Calculated properties

DFT-LDA gives CoGaGe(001) surface [P4/nmm] (10.9 Å slab) a magnetic moment of 0.13 μB per atom. DFT (PBEsol) predicts that Co₅BSi₂ [I4/mcm] has a magnetic moment of 0.38 μB per atom. SCAN+rVV10 gives the (10-10) surface of KCrS2 [P-3m1] (9.3 Å film) a magnetic moment of 0.75 μB per atom. DFT-LDA predicts that a sheet of RhMn3Te8 [R-3m] (2 layers) has a magnetic moment of 0.67 μB per atom. DFT-LDA gives FeNi₃B₂ [Fmm2] a magnetic moment of 0.29 μB per atom. HSE03 gives RbTiSe₂(001) surface [C2/c] (5.5 Å slab) a magnetic moment of 0.25 μB per atom. DFT-LDA predicts that CsNiC2N2Br [I4/mmm] has a magnetic moment of 0.14 μB per atom. r2SCAN+rVV10 predicts that LiCrSe₂(11-20) surface [R-3m] (14.6 Å slab) has a magnetic moment of 0.75 μB per atom.